Calculated properties

One impact of a neutral 25 eV N atom on monoclinic-phase HfO2(-111) without adsorbates (0 K slab, normal-incidence trajectory whose line lies 0.80 Å from O 1.2 Å under the top and 1.59 Å from Hf 1.2 Å under the top, taken at the projectile's force maximum) was studied in r²SCAN (remark: not checked against measurements; one trajectory, not a mean), where its system potential energy measured from that of the unperturbed target and the free projectile equals 9.19 eV.
One impact of a neutral 35 eV Ar atom on reconstructed F-terminated a-SiO2 surface (normal incidence at 0 K, aimed 0.1 Å off the highest Si, the path missing an F 0.8 Å above the top by 0.89 Å and an Si 0.4 Å below the top by 0.10 Å, when the force on the projectile is largest) was studied in RPBE on r2SCAN geometries (remark: not checked against measurements; one trajectory, not a mean; a learned potential made the glass), where its system potential energy measured from that of the unperturbed target and the free projectile equals 9.33 eV.
One impact of a neutral 25 eV Ar atom on Si(100)-(2×1) with one OH and one H on each dimer, all OH on the same side of the dimer row (incident along the normal, aimed at a point 0.1 Å from the highest Si atom, on a line that passes 0.97 Å from H 2.0 Å above the top and 0.73 Å from O 1.5 Å above the top, slab at 0 K, at the moment of the greatest force on the projectile) was studied in PBEsol on r2SCAN geometries (remark: not checked against measurements; one trajectory, not a mean), where its system potential energy measured from that of the unperturbed target and the free projectile equals 6.69 eV.